First-principles data

With r2SCAN+rVV10 with HSE06 band edges + a hydrogenic model with r2SCAN's band mass, we obtain for a Si interstitial defect in clausthalite (lead selenide) (remark: a lower state may be missing; spin-orbit coupling matters here, and is left out; this method missed its lab check) a (+2/+1) double donor level above the valence band of 0.72 eV, a (+2/+1) double donor level below the conduction band of 0.00 eV, a (+1/0) donor level above the valence band of 0.72 eV and a (+1/0) donor level below the conduction band of 0.00 eV.
Calculations on Er replacing Ce in fluorite ceria with G0W0@r2SCAN + r2SCAN relaxation energies (remark: r2SCAN misplaces the host's 4f levels; the host's gap may be too narrow; the carriers probably lie mostly on the host's atoms; not converged with the cell's size; not checked against measurements) yield a (+2/+1) double donor level above the valence band of 0.55 eV.
With dielectric-dependent range-separated hybrid r2SCAN, we obtain for an adatom of Sb on free-standing monolayer 2H-WSe2 (remark: a charge is only barely stable; such values missed their lab check) a (0/-1) acceptor level above the valence band of 2.48 eV, a (0/-1) acceptor level below the conduction band of 0.10 eV and an ε(0/-1) vs. vacuum of -3.29 eV.
Calculations on C on O's site next to interstitial H in β-Ga2O3 (space group C2/m) (on the O site with 3 Ga neighbours at a mean 1.91 Å, net spin 1 μB at charge 0 and 0 μB at charge -1) with HSE06 hybrid DFT (remark: one charge is never the lowest (negative U)) yield a (0/-1) acceptor level above the valence band of 2.45 eV and a (0/-1) acceptor level below the conduction band of 1.76 eV.